compound	space group	system	method	electron work function [eV]
HfTi2C2	No. 166	(01-15)-oriented surface	DFT (r2SCAN)	3.73
Os2TaAl	P-3m1	(11-22) surface	DFT (r2SCAN)	4.49
ScCo2Ge	Fm-3m	(331) surface	DFT (r2SCAN)	3.57
V6InSn	No. 200	(211)-oriented surface	DFT-PBEsol	4.24
Mn5Co2Al	P4/nmm	(114) surface	DFT (r2SCAN)	4.41
Cr3Al2Ge	P-3m1	(01-12) surface	DFT (r2SCAN)	4.54
CdSnSb2	No. 14	(011)-oriented surface	r²SCAN+rVV10	4.13
Mn2C	No. 58	(210)-oriented surface	DFT (r2SCAN)	4.15
Mn2CoGa	P42/mnm	(221) surface	DFT (r2SCAN)	4.50
Hf2Nb2Mn6GaAl	P-3m1	(11-22) surface	DFT (r2SCAN)	4.01
Ti3Nb2Fe3Ru2Sb5	No. 44	(110)-oriented surface	DFT-PBEsol	4.10
ScTiTa2B8	No. 47	(112)-oriented surface	DFT (r2SCAN)	4.40